Simulation summary

We ran DFT-HSE06 on a Zn–Zn defect pair (Zn(Al)–Zn(Al)) in corundum (aluminum(III) oxide) (charge -1, spin 1/2, about C1 symmetry, nucleus: O with 3 Al at 1.83 to 1.96 Å and 1 Zn at 2.14 Å, 2.48 Å from the atom with the most spin) (remark: HSE06, which gave the structure, may spread the hole too far) and found that its net p-electron spin within the atom's projector augmented-wave sphere is 0.114 electrons.
When a Si–Si defect pair (Si(Hf)–Si(Hf)) in m-hafnium(IV) oxide (charge +1, spin 1/2, about C1 symmetry, nucleus: O with 1 Si at 1.75 Å and 2 Hf at 2.27 to 2.59 Å, with the most spin) is calculated with DFT-HSE06, the net p-electron spin within the atom's projector augmented-wave sphere is 0.439 electrons.
We ran DFT-HSE06 on a Be–H defect pair (Be(B)–H(i)) in c-boron nitride (charge -1, spin 1/2, about C3v symmetry, nucleus: N with 3 B at 1.51 to 1.54 Å and 1 Be at 1.68 Å, 1.84 Å from the atom with the most spin, mean of 3 alike) (remark: this charge is never the stable one) and found that its net p-electron spin within the atom's projector augmented-wave sphere is 0.039 electrons.